DFT results

rhombohedral CdZrN$_{2}$ (#166) | PBEsol | shear modulus (Hill average): 64.06 GPa | Young's modulus (Hill average): 172.6 GPa | elastic constant C11: 388.0 GPa | elastic constant C12: 119.2 GPa | elastic constant C13: 105.5 GPa
LaPdGa2Al4 (P4/mmm) | PET-MAD-S 1.6 (machine-learned potential) | shear modulus (Hill average): 55.38 GPa | Young's modulus (Hill average): 136.5 GPa | elastic constant C11: 163.0 GPa | elastic constant C12: 27.76 GPa | elastic constant C13: 57.85 GPa | elastic constant C33: 154.9 GPa
Al4P3As (P3m1) | SevenNet-l3i5+D3(BJ) (machine-learned potential) | shear modulus (Hill average): 37.73 GPa | Young's modulus (Hill average): 99.23 GPa | elastic constant C11: 148.7 GPa | elastic constant C12: 70.69 GPa | elastic constant C13: 51.75 GPa | elastic constant C33: 158.9 GPa
cubic Cs$_{3}$SO$_{4}$Cl (#215) | SevenNet-0 (machine-learned potential) | shear modulus (Hill average): 9.19 GPa | Young's modulus (Hill average): 24.95 GPa | elastic constant C11: 57.66 GPa | elastic constant C12: 14.93 GPa | elastic constant C44: 4.80 GPa | Poisson's ratio (Hill average): 0.357
trigonal YHfSbO$_{6}$ (#149) | PBEsol | shear modulus (Hill average): 70.61 GPa | Young's modulus (Hill average): 183.2 GPa | elastic constant C11: 287.6 GPa | elastic constant C12: 135.8 GPa | elastic constant C13: 103.5 GPa
monoclinic HfZr$_{2}$SSe$_{5}$ (#8) | PET-OMAD-S+D3(BJ) (machine-learned potential) | shear modulus (Hill average): 32.26 GPa | Young's modulus (Hill average): 77.81 GPa | highest zone-centre vibration of the computed cell: 303.5 cm⁻¹ | energy of mixing from Zr3SSe5 and Hf3SSe5 in the P31m structure: 0.659 meV/atom | Poisson's ratio (Hill average): 0.206
hexagonal BaCuP (#187) | r2SCAN | shear modulus (Hill average): 41.02 GPa | Young's modulus (Hill average): 101.1 GPa | elastic constant C11: 127.9 GPa | elastic constant C12: 36.11 GPa | elastic constant C13: 30.61 GPa
orthorhombic SnSi$_{5}$ (#44) | GFN1-xTB (tight binding) | shear modulus (Hill average): 39.91 GPa | Young's modulus (Hill average): 103.4 GPa | Poisson's ratio (Hill average): 0.296 | Vickers hardness (empirical estimate): 6.027 GPa | longitudinal speed of sound in a polycrystal: 6.680 km/s | transverse speed of sound in a polycrystal: 3.598 km/s